First-principles data

HSE06 run on goethite (iron oxyhydroxide) finished: bandgap calculated with the HSE06 hybrid functional = 3.34 eV
r²SCAN+rVV10 run on dysprosium oxysulfide [P-3m1] (remark: 4f levels left out) finished: calculated band gap E_g = 3.3 eV
r2SCAN run on MnPbF6 [Fm-3m] finished: largest atomic magnetic moment = 2.47 μB, net magnetization = 0.00 T, energy gain of the FM state over the most stable alternative spin configuration = -3 meV per magnetic atom
PBE run on Ga2Co [Cmmm] finished: volume per atom = 15 A^3/atom
HSE06 run on AlF3 [C2/c] finished: calculated band gap E_g = 10.3 eV; vs experimental value: AlF3 (R-3c): band gap = 11.0 eV (approximate value)
r²SCAN+rVV10 run on MgNa2Te2 [P-3m1] finished: density = 3.81 g/cc, signed distance to the hull of all other phases (positive above) = 116 meV per atom, cohesive energy of the solid = 2.79 eV atom⁻¹
r²SCAN+rVV10 run on AgBe3S4 [P-4m2] finished: magnetic moment = 0.0 μB/atom
r2SCAN run on TiZnCu2S4 [P-42m] finished: density = 3.69 g/cc, signed distance to the hull of all other phases (positive above) = 34 meV per atom, cohesive energy of the solid = 4.13 eV atom⁻¹
r2SCAN run on RhMgLiCl6 [R3] finished: magnetic moment = 0.0 μB/atom
r²SCAN+U run on CrGaSbO6 [P42nm] finished: ΔH_f = -1.9 eV atom⁻¹
r²SCAN+rVV10 run on Cr2BaTl2O8 [R-3m] finished: volume per atom = 16 A^3/atom
PBEsol run on SrLiC2N [Pm] finished: ΔH_f = -0.3 eV atom⁻¹
r²SCAN+U run on SFMO [P21/c] finished: calculated smallest direct gap = 0.45 eV
PBE run on Co2TbSi2 [I4/mmm] finished: ΔH_f = -0.8 eV atom⁻¹
HSE06 run on Cm2Zr3O9 [P1] finished: calculated smallest direct gap = 4.47 eV
PBE run on RhScP [Pnma] finished: volume per atom = 15 A^3/atom
r²SCAN+rVV10 run on CdCsSbTe3 [Cmcm] finished: volume per atom = 37 A^3/atom
r²SCAN+U run on CrFeCsO4 [Pna21] finished: density = 3.95 g/cc, signed distance to the hull of all other phases (positive above) = 105 meV per atom
PBE run on VMnOF4 [Cc] finished: volume per atom = 13 A^3/atom
r²SCAN+rVV10 run on Cu3ZnO6H6Cl2 [P-3m1] finished: calculated band gap E_g = 1.3 eV
r2SCAN run on Al2AcSi2 [I4/mmm] finished: density = 5.40 g/cc, signed distance to the hull of all other phases (positive above) = 45 meV per atom, cohesive energy of the solid = 4.37 eV atom⁻¹, DOS at E_F = 0.37 per eV per atom
r2SCAN run on Zn4Pt2Ir3Mg [P4/mmm] finished: ΔH_f = -0.4 eV atom⁻¹
r2SCAN run on ThMn3Cu4O12 [Im-3] finished: ΔH_f = -1.7 eV atom⁻¹
HSE06 run on Ni4ZrP2 [P42/mnm] finished: calculated band gap E_g = 0.0 eV
r2SCAN run on Sc3Zn6Li5S13 [P3m1] finished: density = 3.28 g/cc, signed distance to the hull of all other phases (positive above) = 34 meV per atom, cohesive energy of the solid = 3.96 eV atom⁻¹
r²SCAN+U+rVV10 run on CrTlCl3 [P21/c] finished: density = 4.88 g/cc, signed distance to the hull of all other phases (positive above) = -27 meV per atom
r2SCAN run on MoGa2PtO6 [Cmmm] finished: density = 8.36 g/cc, cohesive energy of the solid = 5.01 eV atom⁻¹, DOS at E_F = 0.209 per eV per atom
r2SCAN run on Pt4Sc9Ge [P63/mmc] finished: density = 7.55 g/cc, signed distance to the hull of all other phases (positive above) = 123 meV per atom, cohesive energy of the solid = 5.42 eV atom⁻¹, DOS at E_F = 0.58 per eV per atom
r2SCAN run on CrP [Pnma] finished: density = 4.95 g/cc, signed distance to the hull of all other phases (positive above) = -109 meV per atom, cohesive energy of the solid = 4.01 eV atom⁻¹, DOS at E_F = 0.21 per eV per atom; vs experimental value: density = 5.49 g/cm³ (theoretical density)
HSE06 run on NbTiSrRbO6 [Pm] finished: magnetic moment = 0.0 μB/atom
r2SCAN run on TlTa(BO3)2 [R-3c] finished: bulk modulus K = 61 GPa
HSE06 run on S2OF6C [P1] finished: calculated band gap E_g = 4.7 eV